Relaxed structures from a DFT study of the gas-phase protolysis Nb(CH3)3Cl2 + HCOOH → Nb(HCOO)(CH3)2Cl2 + CH4

They can include metastable forms and fragments. Learned potentials proposed many of the starting structures.

A free molecule (3 C, 2 Cl, 7 H, 1 Nb and 2 O atoms, singlet), relaxed in ωB97X-D3(BJ):
15
pbc="F F F"
Nb -0.39 -0.528 0.278
C -1.344 1.298 -0.368
H -1.331 1.272 -1.471
H -2.392 1.304 -0.032
H -0.841 2.207 -0.016
C 0.926 -1.583 -1.006
H 1.016 -1.026 -1.954
H 1.916 -1.629 -0.526
H 0.541 -2.595 -1.2
Cl -2.141 -1.47 -0.882
Cl -0.686 -1.898 2.088
O 0.171 0.863 1.917
C 1.21 1.195 1.296
H 1.968 1.858 1.751
O 1.377 0.733 0.125

The reactants' complex (4 C, 2 Cl, 11 H, 1 Nb and 2 O atoms, singlet), relaxed in ωB97X-D3(BJ):
20
pbc="F F F"
Nb -0.159 -0.701 0.162
C 1.975 -0.53 0.203
H 2.37 0.147 -0.568
H 2.294 -1.565 -0.029
H 2.367 -0.242 1.189
C -1.861 0.482 0.705
H -2.049 1.314 0.012
H -2.686 -0.252 0.619
H -1.815 0.857 1.736
C -0.761 -2.539 -0.746
H -1.719 -2.387 -1.271
H -0.009 -2.833 -1.498
H -0.875 -3.349 -0.011
Cl -0.232 0.142 -2.08
Cl -0.138 -1.655 2.253
O 0.552 1.673 0.813
C 0.741 2.732 0.25
H 1.048 3.645 0.793
O 0.614 2.95 -1.043
H 0.341 2.11 -1.488
